| formula | space group | theory | remark | formation enthalpy [eV/atom] |
|---|---|---|---|---|
| Ta<sub>2</sub>Rh<sub>2</sub>In | I4/mmm | vdW-DF-cx | doubtful: it includes the strain energy of another functional's geometry | -0.41 |